Formula	Space group	Theory	Remark	Result
RbGaGe	P63/mmc	EV93	-	hole mass (harmonic mean over directions) 0.059 m_e
Ga5P4Sb	Imm2	SG4	-	hole mass (harmonic mean over directions) 0.270 m_e
MgHg2Cl6	C2/m	TASK	doubtful	hole mass (harmonic mean over directions) 2.250 m_e
CsKH2	R3m	PBEsol+D4	-	hole mass (harmonic mean over directions) 0.740 m_e; shear modulus (Hill average) 8.62 GPa; Young's modulus (Hill average) 21.16 GPa; elastic constant C11 23.33 GPa; elastic constant C12 8.88 GPa
YInP2O8	I-4m2	PBEsol	-	hole mass (harmonic mean over directions) 2.744 m_e; shear modulus (Hill average) 61.91 GPa; Young's modulus (Hill average) 162.6 GPa; highest zone-centre vibration of the computed cell 1042 cm⁻¹; energy of mixing from YPO4 and InPO4 in the I41/amd structure 6.090 meV/atom; Poisson's ratio (Hill average) 0.313
KTlS	P3m1	PBEsol+D3	-	hole mass (harmonic mean over directions) 0.979 m_e
Ba2Cd2O2SeTe	P3m1	r²SCAN+D3(BJ)	-	hole mass (harmonic mean over directions) 0.390 m_e
Zn2CdHgS3Se	Pm	r²SCAN	-	hole mass (harmonic mean over directions) 0.318 m_e; highest zone-centre vibration of the computed cell 312.6 cm⁻¹; energy of mixing from Cd3HgS3Se and Zn3HgS3Se in the Pm structure -5.770 meV/atom
CsRb5Cl2Br4	C2/m	HSE12	-	hole mass (harmonic mean over directions) 1.854 m_e; shear modulus (Hill average) 6.84 GPa; Young's modulus (Hill average) 17.46 GPa; highest zone-centre vibration of the computed cell 111.0 cm⁻¹; energy of mixing from Cs3ClBr2 and Rb3ClBr2 in the Immm structure 2.705 meV/atom; Poisson's ratio (Hill average) 0.276
SrZrF6	Fm-3m	PBEsol	doubtful	hole mass (harmonic mean over directions) 5.897 m_e
AgCuSc2Se4	I-42m	r²SCAN	-	hole mass (harmonic mean over directions) 1.242 m_e
GaAlPSb	Pmc21	LDA	doubtful: the gap is so narrow that the bands may be inverted	hole mass (harmonic mean over directions) 0.195 m_e
Na7BiO6	R3	r²SCAN+D3(BJ)-ATM	doubtful	hole mass (harmonic mean over directions) 8.294 m_e
InGaAlSb3	Cm	vdW-DF-cx	doubtful: the gap is so narrow that the bands may be inverted	hole mass (harmonic mean over directions) 0.048 m_e
CdInPSe	R3m	LMBJ	-	hole mass (harmonic mean over directions) 0.287 m_e
Rb2SrSnPbSe4	Cm	PBEsol	doubtful	hole mass (harmonic mean over directions) 0.732 m_e